First-principles data

According to GLLB-SC, SnMg2F6 in P-62m (-0.5% uniaxial strain along [0001]) has a computed smallest direct gap of 6.739 eV.
At the MN12-SX level, Sr2CaMgCl8 in Cmmm (+1% biaxial strain in the (100) plane) shows a computed smallest direct gap of 5.779 eV.